A 2D form of BiSb3Te6 (+1% in-plane biaxial strain) was studied in PBEsol, where its mean nearest-neighbour (NN) spacing equals 3.010 Å, its geometric thickness (center to center of the outermost atoms) equals 7.324 Å, its shortest center-to-vertex distance in the Sb coordination polyhedron equals 2.942 Å and its distance from antimony to the furthest atom in its first coordination sphere equals 3.191 Å.
GdInN2 in R-3m was studied in PBE, where its magnetic moment per atom equals 1.75 Bohr magnetons per atom.
Within HSE06, a sheet of Hf2ZrS3Se3 is found to have a computed direct band gap of 1.619 eV.
Within PET-OMat-S (machine-learned potential), NaBaCeAsO6 in F-43m (-4.5% biaxial strain in the (001) plane) is found to have a mean atomic volume of 13.1 A^3/atom.
HgZnSe2 in P3m1 was studied in PBE, where its mean atomic volume equals 27.0 A^3/atom.
AgInCl4 in C2/m (ε_biax = -0.75% in the (100) plane) was studied in HSE06, where its computed direct band gap equals 2.787 eV.
AuGaSTe in R3m was studied in PET-OMAD-S (machine-learned potential), where its enthalpy of formation equals -0.19 eV per atom.
Within PBEsol, BaCaNb2O6 in P4/mmm is found to have an enthalpy of formation of -2.90 eV per atom.
Zr3Ni3C in Fd-3m was studied in PBE, where its enthalpy of formation equals -0.52 eV per atom.
Within GW (G0W0 from PBE), CdTe is found to have a computed direct band gap of 1.204 eV. Measurements on CdTe (F-43m) find a band gap of 1.47 eV (zinc blende, 298 K).
TiN (ε_biax = +3% in the (110) plane) was studied in PBEsol, where its crystal density equals 5.297 g/cc, its mean nearest-neighbour (NN) spacing equals 2.117 Å, its shortest center-to-vertex distance in the Ti coordination polyhedron equals 2.117 Å, its distance from titanium to the furthest atom in its first coordination sphere equals 2.166 Å and its strain along the (110) plane normal equals -1.732 %. Measurements on unstrained TiN (Fm-3m) find a density of 5.43 g/cm³ (theoretical (fully dense) value).
A 2D form of PtSe2 was studied in r2SCAN, where its electron affinity (EA) equals 4.38 eV.
CsCl-type OsSi was studied in PBEsol, where its Fermi-surface average of vF equals 8.425 10⁵ m/s.
PbGa2O4 in Cc was studied in LDA (remark: doubtful), where its average electron effective mass equals 1.09 m_e.
TiVZn6 in P4/mmm (uniaxial strain ε = +1.5% along [110]) was studied in r2SCAN, where its mean density of states in a window of roughly ±0.2 eV centred on EF equals 0.585 states/eV per atom, its E(ε) − E(0) equals 1.327 meV/atom and its uniaxial stress (+ tensile, − compressive) equals 2.076 GPa.
AgAl in R-3m was studied in AM05, where its mean atomic volume equals 16.1 A^3/atom.